| compound | system | functional | remark | core-level O 1s binding-energy shift (relative to its element's mean in the defect-free film) [eV] |
|---|---|---|---|---|
| amorphous indium-zinc oxide (1:3 In:Zn) | O atom (of a hydroxyl; neighbours Zn at 2.03 Å (which has 4 O), Zn at 2.11 Å (3 O), Zn at 2.16 Å (4 O); H at 0.969 Å; 0.97 Å from the defect) at interstitial H (charge -1; as a hydroxyl; nearest metals Zn at 2.4 Å, Zn at 2.4 Å, Zn at 2.7 Å, Zn at 2.8 Å and Zn at 2.9 Å) | r2SCAN ΔSCF | a learned potential made the glass; it may ionize in a larger cell; metals trap two of the electrons, and in HSE06 such forms are almost never as stable as charge +1; includes a lasting rearrangement of the glass; without the cell's charged background, about 0.2 eV higher per unit of positive charge | 1.48 |
| amorphous indium-gallium oxide (2:1 In:Ga) | O atom (neighbours Ga at 1.99 Å (which has 4 O), In at 2.16 Å (5 O), In at 2.20 Å (5 O), In at 2.28 Å (4 O); 3.99 Å from the defect) at an O vacancy (charge 0; the missing O was bonded to 3 In; nearest metals In at 1.7 Å, In at 2.0 Å, In at 2.2 Å, In at 3.2 Å and In at 3.3 Å) | HSE06 ΔSCF on r2SCAN geometries | not checked against measurements; a learned potential made the glass | 0.54 |